clean InN(10-10) surface, reaction Ga(CH3)3(g) → Ga(CH3)2* + CH3* (dissociative adsorption; Ga(CH3)2 goes to the N atom and CH3 to the In atom) at two bonded surface atoms (bare In and bare N), surface cell area 1.61 nm² by r²SCAN+rVV10 → Bader charge of the reacting In atom at the transition state 1.54 e, Bader charge of the reacting N atom at the transition state -1.56 e, Bader charge of the reacting Ga atom at the transition state 1.39 e, Bader charge of the reacting C atom at the transition state -0.45 e
In0.5Ga0.5P grown pseudomorphically on GaAs(001), As atom (bonded to 4 Ga at 2.45 to 2.46 Å; 7.7 Å into the GaAs from the interface) in a stack by r²SCAN ΔSCF on HSE06 geometries (remark: atoms' shifts narrowly missed their lab check; one small model of the interface; the alloy is an ordered stand-in) → core-level As 3d binding-energy shift (relative to the mean line inside the GaAs) 0.00 eV
gaseous HfCl4(thf), name: tetrachloro(tetrahydrofuran)hafnium by ωB97M-V//ωB97X-D3(BJ) → Hf 5d share of the extra electron's orbital in the relaxed anion 64 %, Hf 6s share of the extra electron's orbital in the relaxed anion 11 %, Cl 3p share of the extra electron's orbital in the relaxed anion 11 %, share of the extra electron's orbital in the relaxed anion that lies outside the free atoms' occupied shells 12 %, root-mean-square radius of the extra electron's orbital in the relaxed anion 1.8 Å
amorphous oxide of In and Ga in the atomic ratio 3:1, O atom (neighbours Ga at 1.83 Å (which has 4 O), In at 2.10 Å (5 O), In at 2.13 Å (5 O); 3.0 Å from the defect) at an O vacancy holding one H (charge +1; as H on metal; the missing O was bonded to 3 In and 1 Ga; nearest metals Ga at 1.7 Å, In at 2.2 Å, In at 2.5 Å, Ga at 3.3 Å and In at 3.4 Å) by r²SCAN ΔSCF (remark: not checked against measurements; a learned potential made the glass; without the cell's charged background, about 0.2 eV higher per unit of positive charge) → core-level O 1s binding-energy shift (relative to its element's mean in the defect-free film) 0.02 eV
the reaction Ni(iPr-amd)2* → Ni(CH3CH(CH3)NC(CH2)NCH(CH3)CH3)(iPr-amd)* + H* on Ni/Si-terminated NiSi(111) precovered with 2.6 H per nm², 1.54 nm² cell, iPr-amd: N,N'-diisopropylacetamidinate by harmonic transition-state theory on r²SCAN+rVV10//rev-vdW-DF2 (remark: the same calculation in rev-vdW-DF2 missed its lab check on clean surfaces' barriers; the surface itself rearranges; the layer rearranges into a higher form than its reference, and a lower one may exist; may be too fast, as any rise to the separated fragments isn't counted) → log10 of the forward rate constant in s⁻¹ (200 °C) 2.5, log10 of the forward rate constant in s⁻¹ (300 °C) 4.3, log10 of the forward rate constant in s⁻¹ (400 °C) 5.6
gaseous RhBr, name: rhodium monobromide by CCSD(T)//ωB97X-D3(BJ) (remark: not checked against measurements; includes a large, rough spin-orbit shift) → vertical ionization energy 8.78 eV, adiabatic ionization energy 8.72 eV
gaseous TiCl(NH2)2, name: diamidochlorotitanium by PBE0-D3(BJ)//ωB97X-D3(BJ) (remark: not checked against measurements) → vertical ionization energy 7.43 eV, adiabatic ionization energy 7.23 eV, vertical electron affinity 0.09 eV
YNiGa2 (Cmcm, orthorhombic), DFT-r2SCAN optimised structure, a_0 < c_0 < b_0 by DFT-PBEsol → mean Fermi velocity 5.36 ×10⁵ m/s
a free-standing (011) film of 8 cation layers cut from polar orthorhombic (Pca21) HfO2, polar axis c, with 3 HCl taken up on each face per 37 Å² cell by r²SCAN+rVV10 (remark: not checked against measurements; it may have no barrier to the lower form; only metastable) → mean bond length of OH bound to 3 cations (at the polarization's positive face) 2.22 Å, mean Bader charge of OH bound to 3 cations (at the polarization's positive face) -0.67 e, mean bond length of H2O bound to 1 cation (at the polarization's positive face) 2.13 Å, mean Bader charge of H2O bound to 1 cation (at the polarization's positive face) 0.00 e
amorphous InGaZnO4 cooled from the melt at 270 K/ps, Zn atom (neighbours O at 1.91, 1.95 and 2.00 Å; H at 1.69 Å; nearest metal Zn at 3.02 Å; 1.69 Å from the defect) at an O vacancy holding one H (charge -1; as H on metal; the missing O was bonded to 2 In and 2 Zn; nearest metals Zn at 1.7 Å, Zn at 1.9 Å, In at 2.7 Å, In at 2.7 Å and Ga at 3.2 Å) by DFT-r2SCAN (remark: such values missed their lab check; a learned potential made the glass; metals trap two of the electrons, and in HSE06 such forms are almost never as stable as charge +1; includes a lasting rearrangement of the glass) → quadrupole coupling C_Q of ⁶⁷Zn -16.8 MHz, field-gradient asymmetry η 0.34
two-atom system of uncharged Ca and Cs in free space, lowest-lying state found, measured from the free-atom dissociation limit by scalar-relativistic Hartree-Fock (remark: not checked against measurements) → interaction energy (3.25 Å apart) 1.038 eV, interaction energy (3.5 Å apart) 0.722 eV, interaction energy (3.75 Å apart) 0.475 eV, interaction energy (4 Å apart) 0.262 eV
Br-substituted, initially bare wurtzite ZnO(10-10) (3.0 O nm⁻² removed, 2 Br added per O removed), surface unit cell of 1.34 nm² by r²SCAN+rVV10 (remark: a rebuilt layer, which a real surface needn't reach) → mean Bader charge before the modification (surface Zn bonded to 1 Br of the added atoms) 1.27 e, mean Bader charge after the modification (surface Zn bonded to 1 Br of the added atoms) 1.24 e, mean length of the intact back bonds to O before the modification (surface Zn bonded to 1 Br of the added atoms) 1.938 Å, mean length of the intact back bonds to O after the modification (surface Zn bonded to 1 Br of the added atoms) 1.943 Å
thiophene adsorbed on diamond(100)-(2×1), with one H on each dimer atom, coverage 0.99 per nm², intact by HSE06-D3//r²SCAN+rVV10 (remark: not checked against measurements) → adsorption energy (negative if bound) -0.41 eV
α-cristobalite SiO2(101) slab with 4.9 single Si–OH groups per square nanometer of surface, reaction O-SiH2(NEt2)* + H → O-SiH2(NEtCHMe)* + H2 (hydrogen abstraction by a radical; following O-H* + SiH2(NEt2)2 → O-SiH2(NEt2)* + HNEt2; the grafted Si is bonded to one O of the surface), 1.63 nm² surface cell by HSE06-D3(BJ)//r²SCAN+rVV10 → theoretical gap of the thin slab with its surface states (before the step) 6.03 eV, highest occupied level of the slab (before the step, relative to vacuum) -6.90 eV, lowest unoccupied level of the slab (before the step, relative to vacuum) -0.88 eV, theoretical gap of the thin slab with its surface states (at the transition state) 3.09 eV, theoretical gap of the thin slab with its surface states (after the step, with any gaseous product gone) 3.10 eV, highest occupied level of the slab (after the step, with any gaseous product gone, relative to vacuum) -4.32 eV
Al at Hf's lattice site in an m-HfO2(001) stack between TaC(001) electrodes, N = 7.5×10¹³ cm⁻², m-HfO2 site coordinated to 7 O, 8.7 Å from the electrode's outermost plane at interface 1 by DFT-HSE06 (remark: one site in one model; a hybrid's energy for a metal is a doubtful reference; not checked against measurements) → formation energy at the electrode's Fermi level (against fcc Al and hcp Hf) 1.69 eV
thermal ALD of Mo on Mo(110) from MoO2(acac)2, then N2O, doses: 10 Pa for 2 s then 100 Pa for 10 s, with 5 s purges, acac: acetylacetonate by a mean-field microkinetic model on rev-vdW-DF2 (worse than guessing on published processes) (remark: this model missed its lab check; the model has no sink for the precursor's carbon, so any that stays limits growth; saturation is unsure, as dense layers rebuild the surface; no growth of Mo, with solid MoO2 favoured; that may be false, as this functional puts deposition too far uphill) → net Mo growth per cycle (100 °C) 0.00 atoms/nm², net Mo growth per cycle (200 °C) 0.00 atoms/nm², net Mo growth per cycle (300 °C) 0.00 atoms/nm², net Mo growth per cycle (400 °C) 0.00 atoms/nm²
zincblende GaN with 25% Sc cation substitution, zero stress, one Ga36Sc12N48 special quasirandom structure (SQS) by DFT-r2SCAN (remark: not checked against measurements) → energy relative to the wurtzite phase 35.2 meV per formula unit
GaSb (F-43m, cubic), Tl_Ga at the (110) APB, charge state 0 by PBEsol on rescaled r²SCAN geometries (VASP) (remark: not checked against measurements) → segregation energy (on the site nearest the fault plane, negative if bound) -0.065 eV
Si–H bond cleavage in the silicon cluster model SiH(SiH3)2-H by OH⁻ in aqueous solution, 4 added explicit waters, c(etchant) = 1 mol/L, along the associative path by r²SCAN-D4/SMD//B3LYP-D4 (remark: this method missed its lab check; in ωB97M-V/SMD it lies below a neighboring minimum, so is no barrier from that side) → Gibbs energy of the third transition state relative to the separated reactants (H transfer, 25 °C) 42.7 kJ/mol
gaseous Al(NHSi(NH2)3)(CH3CH(CH3)O)(CH3) by ωB97X-D3(BJ) → dipole moment 4.54 D
amorphous In-Ga-Zn-O (In:Ga:Zn = 5:1:3), O atom (bonded to 3 In and 1 Ga; 2.84 Å from the defect) at an O vacancy (charge +2; the missing O was bonded to 1 In, 1 Ga and 2 Zn; nearest metals Zn at 2.0 Å, Zn at 2.3 Å, In at 2.6 Å, Ga at 2.9 Å and Ga at 3.2 Å) by LAK on r²SCAN geometries (remark: such values missed their lab check; a learned potential made the glass; includes a lasting rearrangement of the glass; the sign means little, as η is near 1) → quadrupole coupling C_Q of ¹⁷O 2.28 MHz
gaseous Hf(CH2tBu)Cl3, name: trichloro(neopentyl)hafnium by ωB97M-V//ωB97X-D3(BJ) → Hf 5d share of the extra electron's orbital in the relaxed anion 64 %, Hf 6s share of the extra electron's orbital in the relaxed anion 18 %, Cl 3p share of the extra electron's orbital in the relaxed anion 7 %, share of the extra electron's orbital in the relaxed anion that lies outside the free atoms' occupied shells 8 %, root-mean-square radius of the extra electron's orbital in the relaxed anion 1.8 Å
polar Pca2₁ phase of Hf0.5Zr0.5O2 with 6.25 cat.% La and compensating vacancies on 1.56% of O sites, (111) film, +1% biaxial strain, Hf15Zr15La2O63 SQS cell, homogeneous polarization switching via the tetragonal phase by DFT-r2SCAN (remark: not checked against measurements; the tetragonal structure is no minimum here, so the path may pass by others) → switching barrier 57.6 meV per formula unit, energy of the reversed state relative to the start, with the dopants left in place 37.8 meV per formula unit, spontaneous polarization (half the charge switched along c) 43.1 μC/cm²
the gas-phase oxidative addition Ir(acac)(cod) + HI → IrH(acac)(cod)I, acac: acetylacetonate, cod: 1,5-cyclooctadiene by ωB97X-D3(BJ) → activation entropy at 298 K and 1 bar (from separated reactants, singlet path) -162.4 J/(mol K), zero-point contribution to the activation enthalpy (from separated reactants, singlet path) 7.4 kJ/mol
Si(100)-(2×1), with one F on each dimer atom, etch step (*Si)SiF3 + HF(g) → *SiH + SiF4(g) (HF breaking the last Si-Si back bond; once the site has reacted with 2 F2; Ge in place of one of the site's Si neighbours), 1.18 nm² cell by HSE06-D3(BJ)//r²SCAN+rVV10 (remark: r2SCAN+rVV10 missed its lab check on barriers) → activation barrier (from the adsorbed state) 1.50 eV, transition-state energy (relative to the separated reactants) 1.31 eV, reverse barrier (from the adsorbed products) 2.95 eV, overall barrier (largest rise from any state to a later one, desorption included) 1.50 eV
aqueous Si(OSiH3)F2-OSiH3 + H2F3⁻ reaction (Si–O cleavage, SiO2 cluster model), 3 added explicit waters, c(etchant) = 1 mol/L, along the associative path by r²SCAN-D4/SMD//B3LYP-D4 (remark: this method missed its lab check; in ωB97M-V/SMD it lies below a neighboring minimum, so is no barrier from that side) → Gibbs energy of the third transition state relative to the separated reactants (H transfer, 25 °C) -13.1 kJ/mol
Cu2O(100) with bridging OH at an areal density of 5.6/nm², standing in for copper's native oxide, reaction Ru(EtCp)2 → C14H17Ru* + H* (by C-H scission, and then H2O leaves to the gas; Ru(EtCp)2 = bis(ethylcyclopentadienyl)ruthenium) at a full inhibitor layer of aniline (bound by aniline + OH* → C6H6N* + H2O; 4.2 per nm²), less one molecule per cell,, 1.43 nm² supercell, gas pressure 10 Pa by transition-state theory on rev-vdW-DF2//r²SCAN+rVV10 (remark: not checked against measurements; with estimated vibrations) → Arrhenius activation energy of desorption of the gaseous product (250 °C) 0.85 eV, log10 of the rate constant of desorption of the gaseous product in s⁻¹ (250 °C) 8.2
hydrolysis of the Si–N bond in the silicon nitride cluster model Si(NH2)F2-NH2 by water in aqueous solution, model with 3 extra explicit waters, reacting associatively in pure water by PBE0-D3(BJ)/SMD//B3LYP-D4 (remark: this method missed its lab check; ωB97M-V's Si-N barriers are far below those from measured etch rates) → Gibbs energy barrier at 25 °C (largest rise from the reactants or any minimum reached first) 34.5 kJ/mol, log10 of the Eyring rate per bond in s⁻¹ (25 °C, in pure water) 6.7
Ru(0001) (clean surface), reaction Ru(EtCp)2 → C14H17Ru* + H* (by C-H scission; Ru(EtCp)2 = bis(ethylcyclopentadienyl)ruthenium) at a full inhibitor layer of aniline (bound by aniline → C6H6N* + ½ H2; 1.9 per nm²), 1.57 nm² surface unit cell by rev-vdW-DF2//r²SCAN+rVV10 (remark: not checked against measurements) → transition-state energy (relative to the separated reactants) -0.44 eV, activation barrier (from the adsorbed state) 0.42 eV, shift of the transition-state energy by the inhibitor (inhibited less uninhibited surface, each at its best site) 1.39 eV, reaction energy (from the separated reactants to the adsorbed products) -1.19 eV
anatase-phase TiO2(101) slab, bare at the start, after O → 2 Cl replacement at 2.6 O sites per nm², surface unit cell of 1.16 nm² by RPBE//r²SCAN+rVV10 → shift of the vacuum level from the unmodified surface (against the potential deep in the slab) 0.95 eV
the third intermediate in the aqueous cleavage of the Ge-Ge bond of GeH2(OH)-GeH3 (a cluster model of germanium) by F⁻, 3 further explicit waters, etchant at 1 mol/L, associative path; at this point: with the bond broken and a new group on the center by B3LYP-D4/C-PCM → Ge-Ge distance (bond to the leaving group) 4.248 Å, Ge-F distance (new bond) 1.849 Å, angle between the new bond and the bond to the leaving group 125 degrees
step with initial state CO* and final state C* + O* on W (110) by harmonic transition-state theory on RPBE//rev-vdW-DF2 → log10 of the forward rate constant in s⁻¹ (200 °C) 4.1, log10 of the forward rate constant in s⁻¹ (300 °C) 5.6, log10 of the forward rate constant in s⁻¹ (400 °C) 6.6, log10 of the backward rate constant in s⁻¹ (300 °C, per site at unit coverages) -7.2, log10 of the reaction probability per collision from the gas (300 °C) 0.0